| Crystal | Symmetry | System | Functional | Remark | Result |
|---|---|---|---|---|---|
| tetragonal MoSi2 | #139 | native Si interstitial | RPBE | the same calculation in r2SCAN missed its lab check on diffusion in compounds; a lower path may exist | migration barrier (along c) 2.42 eV |
| diffusion of the interstitial O along the (103)[010] symmetric tilt grain boundary in C11b WSi2 | - | - | RPBE | not checked against measurements | migration barrier (along [010]) 0.54 eV; migration barrier (along [-301]) 1.80 eV; migration barrier in the easiest direction minus the bulk's -0.33 eV; migration barrier in the easiest direction minus the bulk's, plus the segregation energy -1.63 eV |